Al diffusion along the Σ5 (210)[001] symmetric tilt grain boundary in fcc Rh / r²SCAN (remark: this method missed its lab check) / migration barrier of the pair of substitutional Al and a vacancy on Rh sites (along [001]): 1.27 eV / migration barrier of the pair of substitutional Al and a vacancy on Rh sites (along [1-20]): 1.54 eV / migration barrier of the Al interstitial or interstitialcy (along [001]): 1.20 eV / migration barrier of the Al interstitial or interstitialcy (along [1-20]): 1.70 eV